Relaxed structures from a DFT study of the gas-phase oxidative addition RhH(PF3)3 + SiH2Cl2 → RhH(SiH2Cl)Cl(PF3)3

They can include metastable forms and fragments. Learned potentials proposed many of the starting structures.

A free molecule (2 Cl, 9 F, 3 H, 3 P, 1 Rh and 1 Si atoms, singlet), relaxed in ωB97X-D3(BJ):
19
pbc="F F F"
Rh 0.118 -0.335 -0.369
Cl 1.513 -2.296 -0.698
F 2.195 0.189 -2.743
P 1.67 0.812 -1.437
F 1.315 2.23 -1.962
F 3.01 1.132 -0.729
F 0.766 0.787 2.714
P 1.02 -0.377 1.715
F 0.639 -1.575 2.618
F 2.562 -0.439 1.812
F -1.721 -2.91 -0.799
P -1.701 -1.558 -0.06
F -2.103 -2.025 1.361
F -3.054 -0.984 -0.548
H -0.489 -0.351 -1.831
Si -1.118 1.601 0.021
H -0.256 2.757 0.372
H -2 1.995 -1.101
Cl -2.367 1.348 1.662
